When Sr-åkermanite (strontium magnesium disilicate) in P-42₁m, no. 113 is calculated with Boltzmann equation in r2SCAN, the wave-like tunneling fraction of the lattice thermal conductivity at 300 K calculated with r2SCAN is 17.08 %, the max-to-min anisotropy ratio of the phonon thermal conductivity at 300 K from r²SCAN BTE calculations is 1.41, the κ_lat along the lowest-conductivity axis (T = 300 K, BTE, r²SCAN) is 2.24 W m⁻¹ K⁻¹, the mean relative phonon linewidth at 300 K (r2SCAN) is 2.9 % and the average κ_L at 300 K (BTE, r2SCAN) is 2.86 W m⁻¹ K⁻¹.

We ran Boltzmann equation in r2SCAN on Ag₂InGaS₄ in I-4, no. 82 and found that its wave-like tunneling fraction of the lattice thermal conductivity at 300 K calculated with r2SCAN is 12.75 %, its max-to-min anisotropy ratio of the phonon thermal conductivity at 300 K from r²SCAN BTE calculations is 1.14, its κ_lat along the lowest-conductivity axis (T = 300 K, BTE, r²SCAN) is 0.74 W m⁻¹ K⁻¹, its mean relative phonon linewidth at 300 K (r2SCAN) is 3.5 % and its average κ_L at 300 K (BTE, r2SCAN) is 0.81 W m⁻¹ K⁻¹.

We ran Boltzmann equation in r2SCAN on double perovskite barium zinc tungstate and found that its wave-like tunneling fraction of the lattice thermal conductivity at 300 K calculated with r2SCAN is 7.10 %, its max-to-min anisotropy ratio of the phonon thermal conductivity at 300 K from r²SCAN BTE calculations is 1.00, its κ_lat along the lowest-conductivity axis (T = 300 K, BTE, r²SCAN) is 4.56 W m⁻¹ K⁻¹, its mean relative phonon linewidth at 300 K (r2SCAN) is 2.2 % and its average κ_L at 300 K (BTE, r2SCAN) is 4.56 W m⁻¹ K⁻¹.

We ran Boltzmann equation in r2SCAN on Ca₂LaAgF₈ in I4/mmm, no. 139 and found that its wave-like tunneling fraction of the lattice thermal conductivity at 300 K calculated with r2SCAN is 17.14 %, its max-to-min anisotropy ratio of the phonon thermal conductivity at 300 K from r²SCAN BTE calculations is 1.07, its κ_lat along the lowest-conductivity axis (T = 300 K, BTE, r²SCAN) is 2.72 W m⁻¹ K⁻¹, its mean relative phonon linewidth at 300 K (r2SCAN) is 5.0 % and its average κ_L at 300 K (BTE, r2SCAN) is 2.84 W m⁻¹ K⁻¹.

We ran Boltzmann equation in r2SCAN on Li3AlH6 in R-3 and found that its wave-like tunneling fraction of the lattice thermal conductivity at 300 K calculated with r2SCAN is 9.76 %, its max-to-min anisotropy ratio of the phonon thermal conductivity at 300 K from r²SCAN BTE calculations is 1.00, its κ_lat along the lowest-conductivity axis (T = 300 K, BTE, r²SCAN) is 6.89 W m⁻¹ K⁻¹, its mean relative phonon linewidth at 300 K (r2SCAN) is 5.4 % and its average κ_L at 300 K (BTE, r2SCAN) is 6.90 W m⁻¹ K⁻¹.

When Ag3Ga3SiS8 in P-4 is calculated with Boltzmann equation in r2SCAN, the wave-like tunneling fraction of the lattice thermal conductivity at 300 K calculated with r2SCAN is 12.94 %, the max-to-min anisotropy ratio of the phonon thermal conductivity at 300 K from r²SCAN BTE calculations is 1.12, the κ_lat along the lowest-conductivity axis (T = 300 K, BTE, r²SCAN) is 1.00 W m⁻¹ K⁻¹, the mean relative phonon linewidth at 300 K (r2SCAN) is 3.2 % and the average κ_L at 300 K (BTE, r2SCAN) is 1.09 W m⁻¹ K⁻¹.

We ran Boltzmann equation in r2SCAN on Sr₃SbBO₃ in P6₃/mmc, no. 194 and found that its wave-like tunneling fraction of the lattice thermal conductivity at 300 K calculated with r2SCAN is 4.90 %, its max-to-min anisotropy ratio of the phonon thermal conductivity at 300 K from r²SCAN BTE calculations is 1.03, its κ_lat along the lowest-conductivity axis (T = 300 K, BTE, r²SCAN) is 2.88 W m⁻¹ K⁻¹, its mean relative phonon linewidth at 300 K (r2SCAN) is 2.1 % and its average κ_L at 300 K (BTE, r2SCAN) is 2.95 W m⁻¹ K⁻¹.

When SrCaCoN₂ in C2/m, no. 12 is calculated with Boltzmann equation in r2SCAN, the wave-like tunneling fraction of the lattice thermal conductivity at 300 K calculated with r2SCAN is 2.81 % and the mean relative phonon linewidth at 300 K (r2SCAN) is 2.1 %.